Calculated properties

Formula, Symmetry, Case, Functional, Remark, Result, lab value
Ga2AlP2Sb, Imm2, under -2.25% of biaxial strain in the (001) plane ({001} on the underlying tetragonal axes), DFT (PBEsol), -, a 3.920 Å; length of lattice vector b 3.922 Å; c-axis lattice parameter 17.40 Å, -
PtCu2Al2 intermetallic, -, "slab model of the (001) surface, about 13 Å thick ({110} on the underlying tetragonal axes), with Ag for the outermost Cu", PBE+rVV10L, -, calculated E_g 0.0 eV, -
indium aluminum arsenide In2AlAs3, I-4m2, "(100) slab, 8.4 Å film", DFT-LDA, doubtful: it includes the strain energy of another functional's geometry, E_surf 0.7 J/m2, -
ordered TiTa0.5Nb0.5Ru4Al2, I4/mmm, -, DFT (PBE), -, average volume per atom 14 Å3/atom, -
ordered Si1.5Ge0.5C, I-4m2, "As atom occupying a Ge lattice site (As_Ge), 1 in 5", DFT (PBEsol), -, electronic density of states near the Fermi level (within about 0.4 eV) 0.178 states/eV per atom, -
Al3As2Sb, I-4m2, -, DFT-LDA, -, calculated largest energy gap near the Fermi level 1.151 eV; calculated occupied-unoccupied gap 1.151 eV, -
Si2CGe, P3m1, "neutral vacant Si site (Vac_Si) (next to 4 Ge), 32-atom cell, from the pure elements", DFT (PBEsol), doubtful, energy of formation -1.5 eV, -
fluorite-type NiSi2, -, "(111) slab, 6.3 Å film", AM05, -, electron work function 4.5 eV, NiSi2 (Fm-3m): work function 5.03 eV
W6Mo, C2/m, "(110) surface, 13.0 Å film", DFT (PBEsol), -, electron work function 4.6 eV, -
MnP-type PdSi, Pnma, "(001) surface, 12.2 Å film", DFT (PBE), -, electronic density of states near the Fermi level (within about 0.2 eV) 0.399 states/eV per atom, -
ordered W0.5Mo0.5SSe, P3m1, "Bi atom occupying a Se lattice site (Bi_Se) (site 1 of 4), 1 in 12", PBE+D3(BJ), doubtful, net μ_spin per cell 0.116 Bohr magnetons; largest local magnetic moment (spin contribution) 0.019 Bohr magnetons, -
nickel cobalt sulfide NiCo2S4, I4_1/amd, "Si atom occupying a Co lattice site (Si_Co), 1 in 8", DFT (r2SCAN), -, electronic density of states near the Fermi level (within about 0.4 eV) 0.527 states/eV per atom, -
ordered K0.5Rb0.5MnF3, Fm-3m, -, DFT (PBEsol), not the ground state, heat of formation -2.5 eV/atom, -
tantalum tungsten molybdenum nitride TaW2MoN4, P-3m1, -, DFT (r2SCAN), -, a 2.857 Å; c-axis lattice parameter 11.60 Å, -
ordered Mg0.5Zn0.5O, P3m1, "(11-20) slab, 6.5 Å film", DFT (PBEsol), -, avg. NN distance r_NN 1.908 Å; slab thickness between the outermost nuclei 5.001 Å; minimum distance between any two atoms 1.868 Å, -
FeMnSSe, R3m, "(11-20) slab, 5.2 Å film", DFT (PBEsol), -, electron work function 4.4 eV, -
lanthanum iron germanide LaFe2Ge2, I4/mmm, "(101) slab, 3.8 Å film", DFT (r2SCAN), doubtful: it includes the strain energy of another functional's geometry, E_surf 1.6 J/m2, -
ZrOSe, P2_13, "(001) slab, 11.6 Å film", DFT-LDA, -, E_vac − E_VBM 4.7 eV, -
Hf4ZrS10, -, "As substituting for S (site 3 of 3) in a sheet, 10% As", hybrid DFT (HSE06), -, calculated occupied-unoccupied gap 0.000 eV, -
ordered Cr6Cd0.5Hg0.5Ge, Fm-3, -, PET-OMat-S (machine-learned potential), -, polycrystalline shear wave velocity 2.966 km s⁻¹; Debye temperature (elastic) 421.3 K, -
magnesium zinc oxide Mg2ZnO3, P-3m1, "neutral Mg-on-Zn antisite (Mg_Zn), under +1.2% of biaxial strain in the (0001) plane ({111} on the underlying cubic axes), 24-atom cell, from the pure elements", MACE-MPA-0 (machine-learned potential), -, energy of formation -2.9 eV, -
Au5Ag intermetallic, -, "slab model of the (110) surface, about 8 Å thick ({210} on the underlying cubic axes), with Pt for the outermost Au", DFT (r2SCAN), -, calculated E_g 0.0 eV, -
manganese niobium bromide MnNbBr6, P-31m, "S atom occupying a Br lattice site (S_Br), 16.7% S", vdW-DF-C09, -, electronic density of states near the Fermi level (within about 0.4 eV) 0.347 states/eV per atom; near-E_F spin polarization 38.01 %; net μ_spin per cell 4.001 Bohr magnetons; largest local magnetic moment (spin contribution) 3.645 Bohr magnetons, -
palladium selenide Pd7Se2, P2_1/c, "(010) slab, 5.3 Å film", DFT (PBEsol), -, calculated E_g 0.0 eV, -
CaBi2 intermetallic, Cmcm, -, rSCAN, -, electronic density of states near the Fermi level (within about 0.2 eV) 0.341 states/eV per atom, -
Ti2Nb2CN3, I4/mmm, "W substituting for Nb, 1 in 8", DFT (PBEsol), -, ΔE_sub 1.9 eV, -
ordered Si0.5Ge0.5, P3m1, "(11-20) slab, 7.9 Å film, hydrogen-capped", DFT (PBE), -, E_vac − E_VBM 4.6 eV, -
ordered Ba0.75Sr0.25SnO3, Im-3m, -, SevenNet-l3i5 (machine-learned potential), -, heat of formation -2.2 eV/atom, -
MgPb intermetallic, Pmma, "(100) slab, 10.7 Å film", DFT (PBEsol), doubtful, electronic density of states near the Fermi level (within about 0.2 eV) 0.422 states/eV per atom, -
sodium gold cadmium germanide NaAu2CdGe2, Imm2, "(100) slab, 4.3 Å film", DFT (PBE), doubtful, electronic density of states near the Fermi level (within about 0.2 eV) 0.341 states/eV per atom, -
HfSSe, P2/m, "Zr substituting for Hf (next to 4 S and 2 Se), under -3% of biaxial strain in the (100) plane ({0001} on the underlying hexagonal axes), 1 in 8", DFT-LDA, doubtful: it includes the strain energy of another functional's geometry, ΔE_sub 0.1 eV, -
HfNF, Pmn21, -, DFT (PBE), -, lowest Γ-point phonon frequency excluding acoustic modes (imaginary reported as negative) 94.41 1/cm, -